First-principles data

Calculations on N on O's site in amorphous Ga-Zn oxide (Ga:Zn = 1:1) (at an O site originally bonded to Ga at 1.85 Å, Ga at 1.89 Å, Zn at 2.12 Å, Zn at 2.25 Å) with HSE06 (relaxed in HSE06) (remark: a learned potential made the glass; not checked against measurements, and a related check on crystals missed; one site in one model) yield an effective correlation energy U of 0.54 eV.
With rev-vdW-DF2, we obtain for the reaction N2H4* → NH2NH* + H* on Mo(321) precovered with 1.8 acac per nm² (1.67 nm² cell, acac: acetylacetonate) (remark: this method missed its lab check on clean surfaces' barriers; the layer has a lower arrangement that the search missed; any barrier to entering the layer is left out) a TS energy vs. gas-phase reactant of -1.24 eV.
Calculations on an O atom (bonded to 1 In, 1 Ga and 2 Zn; 2.63 Å from the defect) at interstitial H (charge +1; as a hydroxyl; nearest metals Zn at 2.3 Å, Zn at 2.4 Å, Zn at 2.5 Å, Ga at 2.8 Å and Zn at 2.8 Å) in amorphous In-Ga-Zn oxide (In:Ga:Zn = 1:3:6) with HSE06 on r²SCAN geometries (remark: such values missed their lab check; a learned potential made the glass) yield a ¹⁷O quadrupolar coupling constant C_Q of 5.12 MHz.
Calculations on the aqueous conversion of [TeO(C3H3O4)2(OH)3]⁻ (octahedral, singlet, ligand bound by 2 carboxyl O, protonated at carboxyl O ×2) to [Te(C3H2O4)(C3H3O4)(OH)4]⁻ (octahedral, singlet, ligand bound by 2 carboxyl O, protonated at carboxyl O) (balanced by liquid water; ligand, in any protonation state: malonate) with LC-ωPBE-D3(BJ)/SMD//B3LYP-D4 with no outer waters (remark: not checked against measurements) yield a standard ΔG at 25 °C of 11.2 kJ mol⁻¹.
With ωB97M-V//r²SCAN+rVV10, we obtain for the reaction GaH(g) → GaH* (adsorption of a growth species) on H-covered GaN(000-1) (H on three top atoms in four, 1.05 nm² cell) (remark: not checked against measurements) an energy of the adsorbed system relative to the separated surface and adsorbate of -1.44 eV.
Calculations on the Sr-vacancy pair (Sr<sub>Hf</sub>–V<sub>O</sub>) in baddeleyite-type HfO<sub>2</sub> (on the O site with 3 Hf neighbours at a mean 2.08 Å, net spin 0 μB at charge +2 and 1 μB at charge +1, in a metastable form at charge +1) with HISS (remark: one charge is never the lowest (negative U); such values missed their lab check) yield a PL FWHM (0 K, electron capture, initial charge +2) of 0.51 eV.
Calculations on fluorine trapped by the nitrogen vacancy in TaTiN<sub>2</sub> (space group No. 141) (F next to 3 Ta and 3 Ti and 12 N) with DFT (r2SCAN) (remark: not checked against measurements; the real crystal is probably full of vacancies, unlike this ideal one) yield an E<sub>b</sub> of interstitial F to the vacancy (no ZPE, E<sub>b</sub> > 0 for attraction) of 3.23 eV and an interstitial F–vacancy binding energy including zero-point energy (positive = attractive) of 3.27 eV.
Calculations on gaseous Fe(iPr-amd)2 (name: bis(N,N'-diisopropylacetamidinato)iron) with r²SCAN-D4//ωB97X-D3(BJ) (remark: not checked against measurements) yield an ionisation energy (vertical) of 5.65 eV and an adiabatic ionization potential of 5.45 eV.
Calculations on an O atom (bonded to 3 In and 1 Zn; 3.82 Å from the defect) at two interstitial H from a split H2 (charge 0; as one H on metal and a hydroxyl; the metals nearest to either H are In at 1.8 Å, Zn at 2.3 Å, Zn at 2.4 Å, In at 2.8 Å and In at 2.8 Å) in a-In-Zn-O (cation ratio In:Zn = 5:1) with DFT (r2SCAN) (remark: such values missed their lab check; a learned potential made the glass) yield a ¹⁷O quadrupolar coupling constant C_Q of -2.75 MHz and an EFG asymmetry parameter η of 0.71.
With harmonic transition-state theory on optB88-vdW//rev-vdW-DF2, we obtain for the reaction Ru(chd)(CO)3* → Ru(CO)3* + chd* on Al-terminated RuAl(100) precovered with 14.9 Al per nm² (1.61 nm² cell, chd: 1,3-cyclohexadiene) (remark: the same calculation in rev-vdW-DF2 missed its lab check on clean surfaces' barriers; the layer is metastable; DFT didn't follow the whole path; may be too fast, as any rise to the separated fragments isn't counted) a base-10 logarithm of the reactive sticking coefficient at 300 °C of -0.2.
Calculations on gaseous TaF5(NCMe) (name: (acetonitrile)pentafluorotantalum) with G0W0@ωB97X-D3(BJ)//ωB97X-D3(BJ) (remark: not checked against measurements) yield a negative of the energy of occupied level 1 relative to vacuum, counted from the highest, degenerate levels grouped of 13.7 eV, a negative of the energy of occupied level 2 relative to vacuum, counted from the highest, degenerate levels grouped of 14.1 eV, a negative of the energy of occupied level 3 relative to vacuum, counted from the highest, degenerate levels grouped of 14.4 eV, a negative of the energy of occupied level 4 relative to vacuum, counted from the highest, degenerate levels grouped of 14.7 eV, a negative of the energy of occupied level 5 relative to vacuum, counted from the highest, degenerate levels grouped of 15.1 eV and a negative of the energy of occupied level 6 relative to vacuum, counted from the highest, degenerate levels grouped of 15.9 eV.
Calculations on GaN:Mg,Sn (8.33 and 8.33 cat%, respectively), layered hexagonal structure with the layers fixed flat (stress-free, one quasi-random Ga40Mg4Sn4N48 cell) with DFT (LDA) (remark: not checked against measurements) yield a lattice parameter a of 3.330 angstrom and a c-axis length of 4.653 angstrom.
With hybrid DFT (HSE06), we obtain for Al on In's site next to Mg on In's site in bixbyite In2O3 (space group Ia-3) (charge 0, spin 1/2, on the In site with 6 O at a mean 2.18 Å and the In site with 6 O at a mean 2.19 Å, about C1 symmetry, nucleus: O with 1 Al at 1.97 Å and 2 In at 2.26 to 2.35 Å, with the most spin) (remark: a lower, rearranged state exists) a ¹⁷O principal hyperfine coupling constant (smallest in magnitude) of 69.8 MHz, an intermediate-magnitude principal value of the ¹⁷O hyperfine tensor of 71.2 MHz, a largest-magnitude principal value of the ¹⁷O hyperfine tensor of -280 MHz and a core-polarisation term of the isotropic ¹⁷O HFCC of 101 MHz.
Calculations on Ni on Co's site near Co on Si's site in CoSi2 (space group Fm-3m) with RPBE + defect scattering theory (remark: not checked against measurements) yield a specific residual resistivity (dilute limit) of 23.2 μΩ cm per at.%.
Calculations on gaseous ReBr5 (name: rhenium pentabromide) with binary-encounter-Bethe (BEB) theory on Hartree-Fock orbitals with an ωB97M-V threshold (remark: not checked against measurements; its ionization threshold is unsure) yield a total electron impact ionisation cross-section at 10 eV of 0.151 Å², a total electron impact ionisation cross-section at 12 eV of 1.08 Å² and a total electron impact ionisation cross-section at 15 eV of 4.24 Å².
Calculations on the removal of one surface atom as Au(g) on Au(111) slab, initially bare, with O surface coverage of 13.7 atoms per square nanometre (0.87 nm² cell) with rev-vdW-DF2//r²SCAN+rVV10 (remark: not checked against measurements; a rebuilt layer, which a real surface needn't reach; an upper bound) yield an E<sub>removal</sub> (easiest site found, any ligands from the surface) of 3.94 eV.
Calculations on the band of the N-C stretch of CH2 bonded to C and N (mixed with the rock of CH3 bonded to N; the higher in wavenumber of 2 such; one mode per cell) at the reacting site after the step Ge-H* + Hf(NEtMe)4 → Ge-Hf(NEtMe)3* + HNEtMe on H-saturated Ge(100)-2×1 (two H per dimer, one on each Ge) (1.3 nm² cell) with rev-vdW-DF2 (remark: the product may have lower forms) yield a d<sub>avg</sub> of the bonds involved in the stretching mode of 1.452 angstrom.
Calculations on anatase-phase TiO<sub>2</sub> with vanadium substituting for 4 of the titanium atoms and 1 titanium vacancy in 16 formula units (lowest arrangement found, stress-free, space group C2) with DFT-PBEsol (remark: not checked against measurements) yield a theoretical bandgap of 1.8 eV.
With hybrid DFT (HSE06), we obtain for F_i point defect near the interface of a-HfO<sub>2</sub> on a-In<sub>3</sub>GaZn<sub>2</sub>O<sub>8</sub> (0.6 Å into the amorphous HfO2 from interface 2, bonded to 1 Hf at charge +1, bonded to 2 Hf at charge -1) (remark: one site in one model; includes a wider rearrangement of the stack; involves a charge at which the stack's own anions bond to each other; not converged with the cell's size; this method missed its lab check) an effective electron correlation energy, U_eff, of the defect in charge state 0 of -0.56 eV.
With LAK on r²SCAN geometries, we obtain for an O atom (bonded to 2 In and 1 Ga; 3.07 Å from the defect) at an O vacancy (charge 0; the missing O was bonded to 3 In and 1 Ga; nearest metals Ga at 1.5 Å, In at 2.0 Å, In at 2.4 Å, In at 2.5 Å and Ga at 3.5 Å) in amorphous In-Ga oxide (In:Ga = 1:1) (remark: such values missed their lab check; a learned potential made the glass) a ¹⁷O quadrupolar coupling constant C_Q of 3.57 MHz.
Calculations on an O atom (bonded to 4 In; 3.73 Å from the defect) at interstitial H (charge +1; as a hydroxyl; nearest metals Zn at 2.3 Å, In at 2.4 Å, In at 2.6 Å, In at 2.7 Å and In at 3.5 Å) in a-InGaZnO (In:Ga:Zn = 3:2:1) with DFT (r2SCAN) (remark: not checked against measurements; a learned potential made the glass; without the cell's charged background, about 0.2 eV higher per unit of positive charge; with the core hole its sign may differ) yield an initial-state O 1s core-level binding energy shift relative to the O average in the defect-free film of 0.21 eV and an initial-state O 1s core-level shift (CLS) from the same atom's binding energy in the pristine structure of 0.02 eV.
With RPBE//rev-vdW-DF2, we obtain for atomic I adsorbed on PtSi(011) (indexed with b < a < c, Si termination) pre-dosed to 3.8 CH<sub>3</sub> per nm² (1.58 nm² cell) (remark: the same calculation in rev-vdW-DF2 missed its lab check on clean surfaces) an energy of adsorption (negative = exothermic) of -2.33 eV and a coverage-induced change in adsorption energy from the clean surface (positive if weaker) of -0.02 eV.
Calculations on the aqueous cleavage of the Sc-O bond of Sc(OH)2(H2O)-OSc(OH)2(H2O) (a cluster model of Sc2O3) by H3PO4 (3 further explicit waters, etchant at 1 mol/L, an alternative to the lowest path found, a path on which the metal first binds the new group) with LC-ωPBE-D3(BJ)/SMD//B3LYP-D4 (remark: this method missed its lab check; a structure keeps a stray imaginary mode; the metal has fewer neighbors than in many solids, so may react far more easily than its film; the metal may hold too few waters; ωB97M-V's barriers on metals are below measured ones; forms with a further bridge, which can be much lower, were left out) yield an overall free-energy barrier ΔG‡ (25 °C, largest climb from the reactants or any earlier minimum) of 50.9 kJ mol⁻¹.
With ωB97M-V/SMD//B3LYP-D4 with no outer waters, we obtain for aqueous [Bi(C2H8N2)2(H2O)4]³⁺ (distorted dodecahedral, singlet, ligand bound by 4 amine N; ligand, in any protonation state: ethylenediamine) a HOMO energy of -10.020 eV, a lowest virtual orbital energy ε<sub>L</sub> (possibly a diffuse state) of 0.411 eV, an implicit-solvent free energy of solvation of -1651.9 kJ mol⁻¹ and a μ (center-of-mass origin) of 2.00 D.
Calculations on a Si monovacancy in HfSiO<sub>4</sub> (space group No. 141) (charge +2, spin 2, about Cs symmetry, nucleus: Hf with 8 O at 2.06 to 2.30 Å, 4.68 Å from the atom with the most spin) with r²SCAN on HSE06 geometries (remark: a lower, rearranged state exists; the state is in doubt) yield an integrated spin magnetization in the atom's Voronoi volume of -0.018 electrons.
Calculations on interstitial B in BN (space group F-43m) (charge 0, C2v symmetry, local vibrational mode: the highest of 3, mainly a stretch of N-B) with HSE06 at r²SCAN's lattice yield a harmonic wavenumber of 1810 cm^-1.
With r²SCAN+rVV10//rev-vdW-DF2, we obtain for CH<sub>3</sub>CH<sub>2</sub>I on Ru(0001) with 4.9 preadsorbed I atoms per nm² (1.02 nm² cell) (remark: the same calculation in rev-vdW-DF2 missed its lab check on clean surfaces) an energy of adsorption (negative = exothermic) of -0.88 eV and a coverage-induced change in adsorption energy from the clean surface (positive if weaker) of 0.76 eV.
With hybrid DFT (HSE06), we obtain for the Mg-Zr pair (Mg<sub>Al</sub>–Zr<sub>Al</sub>) in α-Al<sub>2</sub>O<sub>3</sub> (space group No. 167) (charge +1, spin 1/2, about C1 symmetry, nucleus: Al with 6 O at 1.85 to 1.96 Å, 1.94 Å from the atom with the most spin) a quadrupole coupling constant C<sub>Q</sub>(²⁷Al) of 4.10 MHz, an EFG asymmetry parameter η of 0.77, an integrated spin magnetization in the atom's Voronoi volume of -0.004 electrons, a l = 0 projected spin population in the atom's PAW sphere of -0.002 electrons, a spin-up minus spin-down p occupation in the atom's PAW sphere of -0.003 electrons and a d contribution to the site's PAW-sphere spin magnetisation of -0.001 electrons.
With ωB97M-V//ωB97X-D3(BJ), we obtain for the gas-phase reaction of Rh(Me-amd)(CO)<sub>2</sub> with Si<sub>2</sub>H<sub>6</sub> by oxidative addition to form Rh(Me-amd)(SiH<sub>3</sub>)<sub>2</sub>(CO)<sub>2</sub> (Me-amd: N,N'-dimethylacetamidinate) an Eckart tunneling correction factor for the highest transition state at 100 °C of 1, an Eckart tunneling correction factor for the highest transition state at 200 °C of 1, an Eckart tunneling correction factor for the highest transition state at 300 °C of 1 and an Eckart tunneling correction factor for the highest transition state at 400 °C of 1.
With DFT (r2SCAN), we obtain for He<sub>i</sub> diffusion in Al<sub>3</sub>Ti (space group No. 139) (remark: not checked against measurements) a classical (001) in-plane migration barrier (no ZPE) of 0.73 eV and a zero-point-corrected activation energy for migration in the (001) plane of 0.68 eV.
With r²SCAN on r²SCAN+rVV10 geometries, we obtain for an F atom (bonded to Ti of the surface; one of 2 alike) of reacted XeF2 (split into Xe (with no bond to the surface) and 2 × F (on Ti)) on TiN(111), with a full layer of NH in the places of the next N (coverage 1.08 per nm²) (remark: an idealized termination; other products may be lower) a Bader charge on F in the ground state of -0.70 e, a Bader charge on core-ionised F, counting the hole's positive charge of 0.00 e, an adsorbate Bader electron gain in the core-hole state (overstates charge transfer) of 0.32 and an initial-state F 1s CLS range over like atoms (max − min) of 0.09 eV.
With TASK, we obtain for As_Ga near the Al<sub>2</sub>O<sub>3</sub>/As-terminated In<sub>0.5</sub>Ga<sub>0.5</sub>As(001) interface (5.5 Å into the In0.5Ga0.5As from interface 1, the upper As-terminated (001) face of In0.5Ga0.5As against Al2O3) (remark: one site in one model; the same calculation in HSE06 missed its lab check) a +1/0 CTL relative to the In<sub>0.5</sub>Ga<sub>0.5</sub>As VBM of 0.14 eV.